First-principles data

r²SCAN+rVV10 predicts that ordered W2O3I2.5Br1.5 in P1 has a D_calc of 6.352 g cm⁻³, a mean nearest-neighbor separation of 2.226 Å, a lattice constant a of 7.454 Å, a lattice parameter b of 8.394 Å, a cell length c of 9.093 Å and an average distance between each I atom and its closest neighbour of 2.746 Å. HSE06 gives Y7Pd2Se2 in Imm2 (remark: doubtful: it includes the strain energy of another functional's geometry) an E_f of -1.12 eV/atom. HSE06+D3(BJ) gives As3Se2SCl3 in R3 an incompressibility of 34 GPa. r2SCAN predicts that a film with its surfaces parallel to the (100) planes of Al4CoRu3 (about 8 Å thick ({110} on the underlying cubic axes)) has a DOS within ~0.2 eV of EF of 0.761 states/eV per atom. r2SCAN predicts that the neutral O vacancy (VO) (5-fold site) in ZnCaO2 in Pnma (32-atom cell, from the pure elements) has a defect formation energy of 4.56 eV. HSE06 predicts that Cl on the Se site (ClSe) (site 1 of 6) in Cd2MgSe3 in P1 (1 in 12) has a calculated largest eigenvalue gap in the neighborhood of the Fermi level of 1.725 eV and a calculated energy separation between the highest filled and lowest empty states of 0.000 eV. PET-OMat-S (machine-learned potential) gives the (10-10) surface of Sc3FeIn3Ge2 in P-62m (6.1 Å film) a surface energy per unit area of 0.95 J/m^2. r2SCAN predicts that the (100) facet of NiIrCaP2 in I-4m2 (7.9 Å film) has a surface energy per unit area of 1.03 J/m^2. HSE06 predicts that the (100) surface of PdZn3 in I4/mmm (3.7 Å film) has a WF of 4.22 eV. LDA predicts that the (100) surface of BaSrSi in Pnma (8.4 Å film) has an ionization potential of 0.91 eV. optPBE-vdW gives Sb on the Ag site (SbAg) in AgRhTe4 in P2/m (1 in 4) a DOS within ~0.4 eV of EF of 0.429 states/eV per atom. r2SCAN gives Ge on the Sn site (GeSn) in SnHfO4 in P-421m (1 in 4) a lattice constant a of 4.758 Å, a cell length c of 6.357 Å, an average of the 6 shortest interatomic distances from the doping site of 1.937 Å and a lattice volume change on a per-atom basis of -2.941 %. HSE06 predicts that the (101) facet of Sn4NiIr in P4/mmm (14.5 Å film) has a WF of 4.33 eV. HSE06 gives a neutral In-on-P antisite defect (InP) (site 5 of 5) in ordered In0.4Al0.6P in Cm (30-atom cell, from the pure elements) (remark: doubtful: it includes the strain energy of another functional's geometry) a defect formation energy of 4.31 eV. PBEsol+DMFT predicts that the neutral Fe vacancy (VFe) (site 1 of 2) in GaFe6Mn in P-6m2 (24-atom cell) has a largest screened d-shell local moment in the paramagnetic phase of 1.234 μ_B and a largest unscreened (instantaneous) d-shell local moment of 2.501 μ_B. HSE12s gives BiIn3Mg12 in P4/mmm (remark: doubtful) a DOS within ~0.4 eV of EF of 0.336 states/eV per atom. r2SCAN gives a neutral N vacancy (site 3 of 8) in InGa6AlN8 in P3m1 (48-atom cell) (remark: doubtful: the moment doesn't fit the electron count, so bands are partly filled on this k-mesh) a calculated largest eigenvalue gap in the neighborhood of the Fermi level of 1.117 eV and a calculated energy separation between the highest filled and lowest empty states of 0.000 eV. rMS-RPBEl gives Li substituting for Pd (site 2 of 2) in WPd3 in I4/mmm (3.7% Li) a DOS within ~0.4 eV of EF of 0.640 states/eV per atom. r²SCAN+rVV10 gives BaMoF6 in R-3 a DOS within ~0.4 eV of EF of 0.463 states/eV per atom, a spin polarisation near the Fermi level of 100 % and a maximum atom-resolved spin moment of 1.291 μ_B. HSE06 gives the (100) facet of Ni3Ge in I4/mmm (3.6 Å film) a calculated band gap of 0.00 eV. optB86b-vdW gives Al on the Ni site (AlNi) (site 2 of 2) in Ni2WTiSi2 in P21/m (1 in 8) (remark: doubtful: it includes the strain energy of another functional's geometry) a ΔE_sub of 1.05 eV. r2SCAN gives Zr on the Hf site (ZrHf) (site 2 of 3) in TaHf3N4 in Pmm2 (1 in 12) a lattice constant a of 3.096 Å, a lattice parameter b of 5.460 Å, a cell length c of 5.370 Å, an average of the 6 shortest interatomic distances from the doping site of 2.297 Å and a lattice volume change on a per-atom basis of 0.226 %. PET-OMat-S (machine-learned potential) gives the (010) surface of TiAl2 in Pmmn (9.4 Å film) a surface energy per unit area of 1.45 J/m^2. HSE06 gives Cd on the Cu site (CdCu) in wurtzite-stannite Cu2MgSiS4 (1 in 8) (remark: doubtful: it includes the strain energy of another functional's geometry) a ΔE_sub of 2.06 eV. TASK predicts that the (100) facet of Au3Mg5 in I4/mcm (10.6 Å film) has a calculated band gap of 0.00 eV. HSE06 predicts that K substituting for Ba in Ba2MgZn3Si4 in P-4m2 (1 in 8) has a ΔE_sub of 2.01 eV. r2SCAN gives Fe2Nb in Fd-3m a DOS within ~0.4 eV of EF of 0.978 states/eV per atom, a spin polarisation near the Fermi level of 33.82 % and a maximum atom-resolved spin moment of 2.510 μ_B. r²SCAN+rVV10 gives the (11-20) facet of Ca2SrN2 in P-3m1 (5.9 Å film) a surface energy per unit area of 1.33 J/m^2. HISS gives the (10-11) facet of Y2Mg4Ca3 in P-3m1 (12.9 Å film) a DOS within ~0.2 eV of EF of 0.748 states/eV per atom. HSE06 gives the (100) facet of Sn5AuSb4 in I4/mmm (8.5 Å film) (remark: doubtful: it includes the strain energy of another functional's geometry) a surface energy per unit area of 0.31 J/m^2. PBEsol predicts that a neutral Zn vacancy in Ni9Zn2Sb in P4/mmm (48-atom cell, from the pure elements) has a defect formation energy of 2.59 eV. r2SCAN predicts that the (10-10) facet of InAuSc in P63/mmc (12.4 Å film) has a WF of 3.06 eV.